Computed values

Crystal & Space group & System & Theory & Isotropic ¹³C hyperfine coupling a [MHz] & Axial ¹³C hyperfine coupling b (A∥ = a + 2b) [MHz] & Net spin on the atom (in its Voronoi cell) [electrons] \\
\hline
4H-carborundum & P6$_{3}$mc & C self-interstitial adjacent to a substitutional P impurity at the Si site, 4H polytype, charge +1, spin 1, on the hexagonal site of Si, about Cs symmetry, nucleus: C with 1 C at 1.36 Å, 1 P at 1.70 Å and 1 Si at 1.82 Å, part of the defect, 1.36 Å from the atom with the most spin & DD-PBE0 on HSE06 geometries & 18.1 & 23.5 & 0.591 \\